Calculated properties

| Formula | Symmetry | System | Functional | Result | experiment |
|---|---|---|---|---|---|
| Zr4Se3S | Pm-3m | - | PBE | lowest optical phonon at the zone centre (negative if imaginary) -151.5 cm⁻¹ | - |
| AsNbO4 | Cmmm, no. 65 | - | SevenNet-0 (machine-learned potential) | lowest optical phonon at the zone centre (negative if imaginary) -315.8 cm⁻¹ | - |
| cubic SrTiO3 | Pm-3m | +2% uniaxial strain along [001] | optB88-vdW | lowest optical phonon at the zone centre (negative if imaginary) -184.3 cm⁻¹ | - |
| Sn2GeC2 | Imm2, no. 44 | - | LDA | lowest optical phonon at the zone centre (negative if imaginary) -34.73 cm⁻¹ | - |
| ordered Mg0.4Zn0.6S0.6Se0.4 | R3m, no. 160 | - | PET-MAD-S 1.6 (machine-learned potential) | lowest optical phonon at the zone centre (negative if imaginary) 36.80 cm⁻¹ | - |
| WMoS4 | P-6m2 | +1.5% uniaxial strain along [0001], other dimensions held | PET-OMAD-S+D3(BJ) (machine-learned potential) | lowest optical phonon at the zone centre (negative if imaginary) 33.87 cm⁻¹ | - |
| Ga3PAsSb | Imm2, no. 44 | keeping the In3PAsSb lattice | PBEsol | lowest optical phonon at the zone centre (negative if imaginary) 63.30 cm⁻¹ | - |
| GaIn2P3 | I-4m2, no. 119 | (001) biaxial strain, ε = -1% | PBEsol | lowest optical phonon at the zone centre (negative if imaginary) 60.32 cm⁻¹ | - |
| alpha-lithium nitride | - | (0001) biaxial strain, ε = -1% | r2SCAN | lowest optical phonon at the zone centre (negative if imaginary) -65.95 cm⁻¹; mean electronic relative permittivity 5.117; long-wavelength refractive index (mean over directions) 2.262 | unstrained Li3N (P6/mmm): refractive index = 2.12 (at 589 nm) |
| ordered InP0.25Sb0.75 | P-4m2, no. 115 | keeping the In4AsSb3 lattice | PBEsol | lowest optical phonon at the zone centre (negative if imaginary) 37.89 cm⁻¹ | - |
| CSi2N4 | P2_1/m, no. 11 | [010] axis strained uniaxially by -1% | MACE-MPA-0 (machine-learned potential) | lowest optical phonon at the zone centre (negative if imaginary) -215.1 cm⁻¹ | - |
| ordered In0.25Ga0.75As | Amm2, no. 38 | +4.5% (001) biaxial strain, out-of-plane dimension fixed | r2SCAN | lowest optical phonon at the zone centre (negative if imaginary) 55.62 cm⁻¹ | - |